formula & symmetry & functional & ΔH$_f$ [eV per atom] \\
\hline
Mg3Zr2TiN6 & C2/m & r2SCAN & -1.56 \\
CuZnW$_2$O$_8$ & P1 & r2SCAN+U & -1.91 \\
TlHgIBr$_2$ & P2$_1$/m & r2SCAN+rVV10 & -0.62 \\
Cs$_2$RbRhF$_6$ & Fm$\bar{3}$m & r2SCAN & -2.64 \\
Ti$_3$Co$_2$Al & P4/mmm & r2SCAN & -0.39 \\
YGa$_2$Sn$_2$ & Cmcm & r2SCAN & -0.30 \\
RbTl$_2$PaF$_8$ & I$\bar{4}$m2 & r2SCAN & -3.25 \\
LaY$_6$Pd$_3$ & Cmc2$_1$ & r2SCAN & -0.51 \\
SrPuIrO6 & P-31c & r2SCAN+U & -2.27 \\
Fe(CO$_3$)(SO$_4$) & P$\bar{1}$ & r2SCAN+U+rVV10 & -1.34 \\
CoMnO$_4$ & P$\bar{1}$ & r2SCAN+U & -1.33 \\
Ra$_2$CuSi$_2$O$_7$ & P$\bar{4}$2$_1$m & r2SCAN+U & -2.83 \\